First-principles data

| Formula | Functional | Remark | Hopping activation energy along the base of the step [eV] |
|---|---|---|---|
| a single Zr adatom at a B step (with a triangular microfacet) of Hf(0001) | DFT (PBEsol) | the same calculation in r2SCAN+rVV10 missed its lab check on barriers; the saddle is unconfirmed | 0.133 |